Computed values

Calculations on CsSmCdSe3 in Cmcm (at 300 K) with r2SCAN+rVV10 yield a median heat-carrier speed in the most thermally conductive direction of 1.2 km/s and a median phonon lifetime (heat-carrying modes, κ_max direction) of 8.9 ps.
Calculations on Al3BC3 in P63cm (at T = 600 K) with DFT (r2SCAN) yield a median heat-carrier speed in the most thermally conductive direction of 4.8 km/s and a median phonon lifetime (heat-carrying modes, κ_max direction) of 19 ps.
Calculations on manganese(II) metasilicate (MnSiO3) in Pbcn (at T = 300 K) with r2SCAN+U yield a median heat-carrier speed in the most thermally conductive direction of 2.4 km/s and a median phonon lifetime (heat-carrying modes, κ_max direction) of 0.89 ps.
Calculations on RbTbZnTe3 in Cmcm (at 300 K) with r2SCAN+rVV10 yield a median heat-carrier speed in the most thermally conductive direction of 1.2 km/s and a median phonon lifetime (heat-carrying modes, κ_max direction) of 11 ps.